LDA gives ZnGaPS (R3m) (-1.5% biaxial strain in the (0001) plane, other dimensions held) a strain energy of 6.311 meV/atom and a mean in-plane normal stress in the tension-positive convention of -3.487 GPa.
TPSS gives VTaSe5 (I4mm, #107) (remark: doubtful: it includes the strain energy of another functional's geometry) a ΔHf of -0.2 eV per atom.
PBEsol gives NiPtFeMn (Pmmm, #47) ((010) in-plane biaxial strain of +1.5%) (remark: not the ground state) a distance from Pt to its farthest first-shell neighbor of 2.618 Å and a strain component in the direction normal to (010) of -1.668 %.
PBEsol gives spinel cadmium aluminum oxide (Fd-3m, #227) a volume per atom of 11 Å³ per atom.
PET-MAD-S 1.6 (machine-learned potential) predicts that PbHgSeTe (R3m) (remark: without LO-TO splitting) has a maximum zone-center phonon frequency (no LO-TO splitting) of 123 1/cm.
MACE-MPA-0 (machine-learned potential) gives Nd2ZnTiO6 (P4/mmm) a volume per atom of 12 Å³ per atom.
PBE gives SnTaBa2O6 (P4/mmm, #123) a length of lattice vector a of 4.196 Å, a c-axis lattice parameter of 8.593 Å, a crystallographic density Dx of 7.356 g/cc and a mean nearest-neighbor separation of 2.233 Å.
PBEsol predicts that La4Y2O9 (R3) (+1% biaxial strain in the (0001) plane, other dimensions held) has a strain energy of 3.259 meV/atom and a mean in-plane normal stress in the tension-positive convention of 3.402 GPa.
PET-MAD-S 1.6 (machine-learned potential) gives hexagonal tungstic oxide (P6/mmm, #191) a G_Hill of 111.9 GPa, a VRH-averaged elastic modulus E of 275.4 GPa, a single-crystal elastic constant C11 of 365.2 GPa, a single-crystal elastic constant C12 of 90.03 GPa, a single-crystal elastic constant C13 of 24.93 GPa and a single-crystal elastic constant C33 of 527.0 GPa.
LDA predicts that PI3 (phosphorus(III) iodide) (R-3, #148) (uniaxial strain ε = -1% along [1-100]) (remark: doubtful: the k-points may have missed a band edge, or a crossing of bands) has a calculated band gap of 1.8 eV.
PBE predicts that AgPdAu2 (F-43m, #216) has a DOS near EF (about ±0.2 eV) of 0.303 states/eV per atom and a mean magnitude of the group velocity on the Fermi surface of 9.003 10⁵ m/s.
r2SCAN gives ordered Sn0.5Ge0.5O2 (P321, #150) (under 0.5 GPa pressure) a hole effective mass (harmonic mean over directions) of 1.444 m_0.